Calculated properties

Sb on Sc's site in cubic Sc2O3 [Ia-3] (on the 8a site with 6 O neighbours at a mean 2.12 Å) was studied in G₀W₀@r2SCAN + r2SCAN relaxation energies (remark: the host's gap may be too narrow; not converged with the cell's size; not checked against measurements), where its (2+/0) thermodynamic transition level above the valence band edge equals 3.72 eV.